Computed values

Compound  Symmetry  System  Theory  Relative mass loss Δm/m0 on full N₂ removal [%]
Zr24RuW7N48  Cm  species: N2, start: crystal  DFT (r2SCAN)  15.8